neodymium silver chloride (NdAgCl$_{4}$) (I4$_{1}$/a), ion: Cl, by: vacancy, directions: 1 | a search for hops corrected in HSE06 (with a learned potential, which alone relaxed some or all structures) | HSE06 hybrid-functional diffusion barrier of chlorine vacancies along the easiest route: 0.19 eV